Crystal; Space group; Case; Theory; Computed band gap Eg [eV]; experimental value
AuCuSn; I4/mmm; -; DFT (r2SCAN); 0.0; -
tetragonal Ba2SrInC; P4/mmm, No. 123; -; hybrid DFT (HSE06); 0.0; -
cubic zinc(II) sulfide; -; (111) in-plane biaxial strain of +0.5%; ωB97X; 8.0; unstrained ZnS (zincblende, F-43m): band gap 3.7 eV (300 K)
TlIn3H4Te4; P1; -; HISS; 1.7; -
tetragonal IrRhPt4Al6; I4/mmm, No. 139; -; DFT (PBEsol); 0.0; -
orthorhombic K2Mg3GeP4; C222, No. 21; -; GW (G0W0@HSE06); 2.1; -
cubic ZrAuIn; F-43m, No. 216; -; DFT (PBEsol); 0.5; -
tetragonal BeZnTe2; P-4m2, No. 115; +1.6% [110] uniaxial strain, lateral dimensions fixed; HSE12s; 2.6; -
orthorhombic molybdenum borocarbide; Amm2, No. 38; -; hybrid DFT (HSE06); 0.0; Mo2BC (Cmcm): band gap 0 eV (a metal, no gap)
monoclinic Na2MgZrSe4; P2/m, No. 10; -; DSH; 1.9; -
tetragonal Ta3RhPt2; P4/mmm, No. 123; -; DFT (LDA); 0.0; -
monoclinic MgAu2SiSSe3; Cm, No. 8; -; DFT (LDA); 0.2; -
h-BN; P63/mmc; +3% shear strain between [11-20] and [1-100]; hybrid DFT (HSE06); 5.4; unstrained BN (hexagonal, P63/mmc): band gap 6.4 eV (approximate)
orthorhombic Hg3MgSeTe3; Pmm2, No. 25; -; r2SCAN+SOC; 0.0; -
Ag2Bi2S3Se; C2; -; TPSSh; 1.1; -
cubic HfPtNiZn; F-43m, No. 216; (111) in-plane biaxial strain of +2%; hybrid DFT (HSE06); 0.0; -